{"formula": "tetragonal Al2GeSe", "sg": "I-42d, No. 122", "xc": "PBEsol", "compression modulus [GPa]": 60}
{"formula": "cubic ZnCd3S4", "sg": "Pm-3m, No. 221", "xc": "LDA", "remark": "doubtful", "density of states N(E) averaged over approximately EF ± 0.4 eV [states/eV per atom]": 0.227}
{"formula": "tetragonal V3Ta2NbC6", "sg": "P4mm, No. 99", "xc": "r2SCAN", "formation energy from the elements [eV per atom]": -0.61}
{"formula": "Li3ScBi2", "sg": "P-3m1", "xc": "PET-OMat-S (machine-learned potential)", "elastic stiffness coefficient c44 [GPa]": 26.04, "ν (Hill average)": 0.235, "polycrystalline longitudinal elastic wave velocity vl [km s⁻¹]": 3.368, "S-wave velocity of the polycrystalline material [km s⁻¹]": 1.983, "Debye temperature from elastic wave velocities [K]": 235.8}
{"formula": "orthorhombic CdMnTe2", "sg": "Pmm2, No. 25", "xc": "LDA", "remark": "not the ground state", "largest atomic spin magnetic moment [μB]": 4.536}
{"formula": "HfZrNiGa3", "sg": "R3m", "xc": "r2SCAN", "crystallographic density Dx [g/cm3]": 9.356, "avg. NN distance rNN [Å]": 2.666, "mean separation ⟨d⟩ between hafnium and its 16 closest neighbors [Å]": 3.041, "mean separation ⟨d⟩ between zirconium and its 16 closest neighbors [Å]": 3.042}
{"formula": "trigonal Pb3Hf2ZrO9", "sg": "P3m1, No. 156", "xc": "PBEsol", "harmonic average of the effective mass of holes over crystal directions [m₀]": 0.880, "VRH shear modulus G [GPa]": 60.30, "Young's modulus E in the Hill approximation [GPa]": 157.7, "elastic stiffness coefficient c11 [GPa]": 245.5, "elastic stiffness coefficient c12 [GPa]": 105.8}
{"formula": "tetragonal MnIrGa", "sg": "I4mm, No. 107", "xc": "PET-OMat-S (machine-learned potential)", "remark": "not the ground state", "cell volume per atom [Å3/atom]": 13.2}
{"formula": "monoclinic CsRbAu2Te2Se4", "sg": "C2, No. 5", "case": "+1% [100] uniaxial strain", "xc": "TASK", "theoretical electronic band gap [eV]": 1.83}
{"formula": "tetragonal Ba2HgP2", "sg": "I4/mmm, No. 139", "xc": "r2SCAN", "theoretical minimum direct band gap [eV]": 0.820}
{"formula": "tetragonal Ag2CdVTe4", "sg": "I-42m, No. 121", "case": "[001] axis strained by -1.5%, remaining dimensions unchanged", "xc": "LDA", "magnetic moment per atom [μB/atom]": 0.13}
{"formula": "stannite Ag2CdSnSe4", "case": "(110) biaxial strain, ε = +1.5%", "xc": "evGW0@r²SCAN", "theoretical electronic band gap [eV]": 0.50}
{"formula": "rhombohedral CdIn4As4Se", "sg": "R3m, No. 160", "xc": "r2SCAN", "remark": "without LO-TO splitting", "highest Γ-point phonon frequency [cm⁻¹]": 225}
{"formula": "monoclinic GaAt3", "sg": "C2/m, No. 12", "xc": "vdW-DF-cx", "theoretical electronic band gap [eV]": 0.55}
{"formula": "RuSF", "sg": "P3m1", "xc": "rVV10", "formation energy from the elements [eV per atom]": -0.94}
{"formula": "orthorhombic PbGe3Si", "sg": "Imm2, No. 44", "case": "+1.5% [010] uniaxial strain", "xc": "PBEsol", "density of states N(E) averaged over approximately EF ± 0.2 eV [states/eV per atom]": 0.114, "strain-induced change in total energy [meV per atom]": 1.279, "uniaxial normal stress (compression negative) [GPa]": 1.042}
{"formula": "tetragonal MgHgTe2", "sg": "P-4m2, No. 115", "case": "(001) plane strained biaxially by +1%, remaining dimensions unchanged", "xc": "PBEsol", "strain-induced change in total energy [meV per atom]": 1.742, "average in-plane stress (tensile positive) [GPa]": 0.805}
{"formula": "tetragonal LaCo2SiGe", "sg": "I4mm, No. 107", "xc": "PET-OMat-S (machine-learned potential)", "minimum optical phonon frequency ω_min at the Γ point (imaginary modes negative) [cm⁻¹]": 134.6}
{"formula": "HOF", "sg": "P212121", "case": "at 1 GPa", "xc": "rVV10", "cell volume per atom [Å3/atom]": 8.8}
{"formula": "cubic ScMnNi4", "sg": "F-43m, No. 216", "xc": "PBEsol", "minimum optical phonon frequency ω_min at the Γ point (imaginary modes negative) [cm⁻¹]": 102.3}
{"formula": "Rh2O3(II)-type indium oxide", "case": "-0.75% [010] uniaxial strain", "xc": "r2SCAN", "maximum distance from O to its first-shell neighbors [Å]": 2.306, "mean lateral strain ε_lat [%]": 0.243}
{"formula": "YTiGe", "sg": "P4/nmm", "case": "on the lattice of YZrGe", "xc": "r²SCAN+SOC", "theoretical electronic band gap [eV]": 0.00}
{"formula": "La2NiZn", "sg": "R3m", "xc": "MACE-MPA-0 (machine-learned potential)", "remark": "doubtful: it relaxed to a cell whose proportions differ from the given one's by over 8%", "elastic stiffness coefficient c44 [GPa]": 18.77, "ν (Hill average)": 0.325, "polycrystalline longitudinal elastic wave velocity vl [km s⁻¹]": 2.991, "S-wave velocity of the polycrystalline material [km s⁻¹]": 1.525, "Debye temperature from elastic wave velocities [K]": 176.6}
{"formula": "tetragonal NaCaAsO4", "sg": "I-4, No. 82", "xc": "SevenNet-0 (machine-learned potential)", "remark": "without LO-TO splitting", "highest Γ-point phonon frequency [cm⁻¹]": 775}